First-principles data

- Rb$_3$CuO$_2$F$_2$ (Immm), (1 0 7) slab: r²SCAN+rVV10 surface energy 0.39 J/m²
- Ca$_2$Lu$_2$TaN$_5$ (C2): r²SCAN density 8.49 g/cm³, decomposition energy (negative if stable) 44 meV per atom, cohesive energy of the solid 6.14 eV per atom
- La$_8$LuSc$_5$Al$_2$O$_{24}$ (P$\bar{1}$): r²SCAN (remark: without LO-TO splitting) top zone-centre optical mode 706 cm-1
- Ca4MnGe (P4/nmm): r²SCAN ω$_p$,mid/ω$_p$,max (principal values) 1, solar-weighted absorptance of a planar surface 48 %, T$_{vis}$ (daylight, 10 nm thick film) 46 %, −ε$_1$/ε$_2$ at 555 nm 0.13, reflectance at 555 nm 44 %, difference in %R between polarizations (λ = 555 nm) 3 points
- TlBi$_3$Te$_2$I$_6$ (Pc): HSE06 with spin-orbit coupling E$_g$,dir − E$_g$ (HSE06+SOC) 0.01 eV, HSE06 band gap reduction due to spin-orbit coupling 1.10 eV
- IrPtP$_3$S (P2$_1$): r²SCAN modulus of elasticity in shear 133 GPa, Young's modulus 326 GPa
- Y$_2$BiO$_2$ (I4/mmm): r²SCAN+rVV10 atomic volume 20.0 Å³/atom
- ScAsTe$_3$ (C2/m), temperature: 300: Boltzmann equation in r²SCAN+rVV10 directionally averaged lattice thermal conductivity κ$_L$ at 300 K from the r2SCAN phonon BTE 1.85 W/m·K, lattice contribution to the thermal conductivity along the least conducting axis at 300 K, calculated by solving the BTE with the r²SCAN functional 0.78 W/m·K, ratio of κ$_L$ in the most conductive direction to that in the least conductive at 300 K (Boltzmann transport, r²SCAN) 4.76, mean phonon Γ/ω at 300 K (r2SCAN BTE) 1.72 %, proportion of κ$_L$ due to wave-like phonon tunnelling at 300 K (Boltzmann equation, r2SCAN) 3.71 %
- Cs2LiTaO4 (Pm-3n): PBE0 (remark: without LO-TO splitting) top zone-centre optical mode 875 cm-1
- ScOI (C2/m): r²SCAN+rVV10 density 4.67 g/cm³, decomposition energy (negative if stable) -25 meV per atom, cohesive energy of the solid 5.68 eV per atom
- LaBiTe$_5$ (Cmcm): r²SCAN+D4, for the best-conducting or the mean polarisation (remark: above a zero of ε1 at 1.33 eV that is too damped to count) lowest plasmon energy ħω_p (highest-conductivity or averaged polarization) 15.84 eV
- Ni$_2$GaAl$_2$ (P$\bar{3}$m1): r²SCAN r2SCAN electron-phonon resistivity at 300 K in the lowest-resistivity direction, including any SOC correction 5.13 μΩ-cm